amorphous In-Ga-Zn oxide (In:Ga:Zn = 4:1:1), In atom (bonded to 4 O; 3.02 Å from the defect) at interstitial H (charge +1; as a hydroxyl; nearest metals In at 2.5 Å, Zn at 2.5 Å, In at 2.6 Å, In at 2.8 Å and In at 3.0 Å) by LAK on r²SCAN geometries (remark: such values missed their lab check, which had only other elements; a learned potential made the glass; the sign means little, as η is near 1) => ¹¹⁵In NQCC (C_Q) -181 MHz
amorphous In-Ga-Zn-O (In:Ga:Zn = 1:2:1), In atom (bonded to 5 O; to 6 O without the defect; 2.24 Å from the defect) at an O vacancy holding one H (charge +1; as H on metal; the missing O was bonded to 2 In, 1 Ga and 1 Zn; nearest metals Zn at 2.0 Å, In at 2.2 Å, In at 2.3 Å, Ga at 2.5 Å and In at 3.3 Å) by r2SCAN (remark: such values missed their lab check, which had only other elements; a learned potential made the glass) => ¹¹⁵In NQCC (C_Q) 273 MHz, quadrupolar asymmetry 0.53
amorphous indium gallium oxide with an atomic In:Ga ratio of 2:1, In atom (neighbours O at 2.09, 2.16, 2.16, 2.30 and 2.33 Å; H at 1.80 Å; nearest metal Ga at 3.06 Å; 1.8 Å from the defect) at an O vacancy holding one H (charge -1; as H on metal; the missing O was bonded to 2 In and 2 Ga; nearest metals In at 1.9 Å, Ga at 2.1 Å, In at 2.2 Å, Ga at 2.3 Å and Ga at 3.4 Å) by LAK on r²SCAN geometries (remark: such values missed their lab check, which had only other elements; a learned potential made the glass; it may ionize in a larger cell; metals trap two of the electrons, and in HSE06 such forms are almost never as stable as charge +1; includes a lasting rearrangement of the glass) => ¹¹⁵In NQCC (C_Q) -277 MHz, quadrupolar asymmetry 0.44
amorphous indium zinc oxide with an atomic In:Zn ratio of 5:1, In atom (bonded to 5 O; 3.89 Å from the defect) at an O vacancy (charge +2; the missing O was bonded to 2 In and 1 Zn; nearest metals Zn at 2.3 Å, In at 2.3 Å, In at 2.5 Å, Zn at 3.0 Å and Zn at 3.1 Å) by LAK on r²SCAN geometries (remark: such values missed their lab check, which had only other elements; a learned potential made the glass) => ¹¹⁵In NQCC (C_Q) 267 MHz